DFT results

r²SCAN+rVV10 gives a free-standing (0001) film of 7 cation layers cut from α (corundum, R-3c) Al2O3 (indexed on a 4.8 × 4.8 × 13.0 Å cell, 2×2 cell, bare, doped with 2 N for O and 1 O vacancy per 78 Å² cell, dopants in the outermost cation layer) (remark: not checked against measurements) a mean change on doping in the bond vectors of cation layer 7 (counted from the face near the dopants) of 0.00 Å.